Simulation summary

Compound & Theory & Remark & Result \\
\hline
melt-quenched amorphous Ge0.32Si0.29Te0.39 & r²SCAN+rVV10 & a learned potential made the glass; this method failed its lab check; its conductivities tend to be low & Allen–Feldman thermal conductivity κAF at T = 100 K 0.149 W m-1 K-1; Allen–Feldman thermal conductivity κAF at T = 150 K 0.160 W m-1 K-1; Allen–Feldman thermal conductivity κAF at T = 200 K 0.165 W m-1 K-1; Allen–Feldman thermal conductivity κAF at T = 250 K 0.167 W m-1 K-1; Allen–Feldman thermal conductivity κAF at T = 400 K 0.170 W m-1 K-1; Allen–Feldman thermal conductivity κAF at T = 500 K 0.171 W m-1 K-1 \\
amorphous B60H33C7 at 1.481 g/cm³ & r²SCAN+rVV10 & a learned potential made the glass; the alloy has partly unmixed; this method failed its lab check; its conductivities tend to be low & Allen–Feldman thermal conductivity κAF at T = 600 K 0.767 W m-1 K-1 \\
amorphous Ge32Sb15Te53 & r²SCAN+rVV10 & a learned potential made the glass; this method failed its lab check; its conductivities tend to be low & Allen–Feldman thermal conductivity κAF at T = 100 K 0.155 W m-1 K-1; Allen–Feldman thermal conductivity κAF at T = 150 K 0.162 W m-1 K-1; Allen–Feldman thermal conductivity κAF at T = 200 K 0.165 W m-1 K-1; Allen–Feldman thermal conductivity κAF at T = 250 K 0.166 W m-1 K-1; Allen–Feldman thermal conductivity κAF at T = 400 K 0.167 W m-1 K-1; Allen–Feldman thermal conductivity κAF at T = 500 K 0.168 W m-1 K-1 \\
melt-quenched amorphous Si0.34Te0.66 & r²SCAN+rVV10 & a learned potential made the glass; this method failed its lab check; its conductivities tend to be low & Allen–Feldman thermal conductivity κAF at T = 600 K 0.122 W m-1 K-1 \\
melt-quenched amorphous silicon-nitrogen-hydrogen (79 at.% Si, 11 at.% N and 10 at.% H, 2.283 g/cm3) & r²SCAN+rVV10 & a learned potential made the glass; this method failed its lab check; its conductivities tend to be low & Allen–Feldman thermal conductivity κAF at T = 100 K 0.412 W m-1 K-1; Allen–Feldman thermal conductivity κAF at T = 150 K 0.547 W m-1 K-1; Allen–Feldman thermal conductivity κAF at T = 200 K 0.626 W m-1 K-1; Allen–Feldman thermal conductivity κAF at T = 250 K 0.674 W m-1 K-1; Allen–Feldman thermal conductivity κAF at T = 400 K 0.737 W m-1 K-1; Allen–Feldman thermal conductivity κAF at T = 500 K 0.754 W m-1 K-1 \\
melt-quenched amorphous Sn0.69In0.22Ga0.09Ox & r²SCAN+rVV10 & a learned potential made the glass; this method failed its lab check; its conductivities tend to be low & Allen–Feldman thermal conductivity κAF at T = 600 K 0.954 W m-1 K-1 \\
melt-quenched amorphous Ge0.25Si0.11Se0.64 & r²SCAN+rVV10 & a learned potential made the glass; this method failed its lab check; its conductivities tend to be low & Allen–Feldman thermal conductivity κAF at T = 100 K 0.135 W m-1 K-1; Allen–Feldman thermal conductivity κAF at T = 150 K 0.145 W m-1 K-1; Allen–Feldman thermal conductivity κAF at T = 200 K 0.150 W m-1 K-1; Allen–Feldman thermal conductivity κAF at T = 250 K 0.152 W m-1 K-1; Allen–Feldman thermal conductivity κAF at T = 400 K 0.155 W m-1 K-1; Allen–Feldman thermal conductivity κAF at T = 500 K 0.156 W m-1 K-1 \\
melt-quenched amorphous Sn0.08Ge0.39Te0.53 & r²SCAN+rVV10 & a learned potential made the glass; this method failed its lab check; its conductivities tend to be low & Allen–Feldman thermal conductivity κAF at T = 600 K 0.164 W m-1 K-1 \\
amorphous Ge14Se47Te39 & r²SCAN+rVV10 & a learned potential made the glass; this method failed its lab check; its conductivities tend to be low & Allen–Feldman thermal conductivity κAF at T = 100 K 0.122 W m-1 K-1; Allen–Feldman thermal conductivity κAF at T = 150 K 0.127 W m-1 K-1; Allen–Feldman thermal conductivity κAF at T = 200 K 0.129 W m-1 K-1; Allen–Feldman thermal conductivity κAF at T = 250 K 0.130 W m-1 K-1; Allen–Feldman thermal conductivity κAF at T = 400 K 0.131 W m-1 K-1; Allen–Feldman thermal conductivity κAF at T = 500 K 0.131 W m-1 K-1 \\
melt-quenched amorphous aluminum hafnium oxynitride (Hf/(Al+Hf) = 0.47, N/(N+O) = 0.42) & r²SCAN+rVV10 & a learned potential made the glass; this method failed its lab check; its conductivities tend to be low & Allen–Feldman thermal conductivity κAF at T = 600 K 1.04 W m-1 K-1 \\
melt-quenched amorphous Ga0.2Ge0.18Se0.12S0.5 & r²SCAN+rVV10 & a learned potential made the glass; this method failed its lab check; its conductivities tend to be low & Allen–Feldman thermal conductivity κAF at T = 600 K 0.246 W m-1 K-1 \\
amorphous As29S71 & r²SCAN+rVV10 & a learned potential made the glass; this method failed its lab check; its conductivities tend to be low & Allen–Feldman thermal conductivity κAF at T = 600 K 0.178 W m-1 K-1 \\
melt-quenched amorphous Ge0.47Sb0.19Se0.34 & r²SCAN+rVV10 & a learned potential made the glass; this method failed its lab check; its conductivities tend to be low & Allen–Feldman thermal conductivity κAF at T = 100 K 0.171 W m-1 K-1; Allen–Feldman thermal conductivity κAF at T = 150 K 0.183 W m-1 K-1; Allen–Feldman thermal conductivity κAF at T = 200 K 0.188 W m-1 K-1; Allen–Feldman thermal conductivity κAF at T = 250 K 0.190 W m-1 K-1; Allen–Feldman thermal conductivity κAF at T = 400 K 0.193 W m-1 K-1; Allen–Feldman thermal conductivity κAF at T = 500 K 0.193 W m-1 K-1 \\
amorphous Nb50Hf25La25 oxide & r²SCAN+rVV10 & a learned potential made the glass; this method failed its lab check; its conductivities tend to be low & Allen–Feldman thermal conductivity κAF at T = 100 K 0.375 W m-1 K-1; Allen–Feldman thermal conductivity κAF at T = 150 K 0.507 W m-1 K-1; Allen–Feldman thermal conductivity κAF at T = 200 K 0.603 W m-1 K-1; Allen–Feldman thermal conductivity κAF at T = 250 K 0.673 W m-1 K-1; Allen–Feldman thermal conductivity κAF at T = 400 K 0.788 W m-1 K-1; Allen–Feldman thermal conductivity κAF at T = 500 K 0.824 W m-1 K-1 \\
amorphous As46Si21Se33 & r²SCAN+rVV10 & a learned potential made the glass; this method failed its lab check; its conductivities tend to be low & Allen–Feldman thermal conductivity κAF at T = 600 K 0.156 W m-1 K-1 \\
melt-quenched amorphous Ge0.23Te0.4Se0.37 & r²SCAN+rVV10 & a learned potential made the glass; this method failed its lab check; its conductivities tend to be low & Allen–Feldman thermal conductivity κAF at T = 100 K 0.113 W m-1 K-1; Allen–Feldman thermal conductivity κAF at T = 150 K 0.119 W m-1 K-1; Allen–Feldman thermal conductivity κAF at T = 200 K 0.121 W m-1 K-1; Allen–Feldman thermal conductivity κAF at T = 250 K 0.122 W m-1 K-1; Allen–Feldman thermal conductivity κAF at T = 400 K 0.123 W m-1 K-1; Allen–Feldman thermal conductivity κAF at T = 500 K 0.123 W m-1 K-1 \\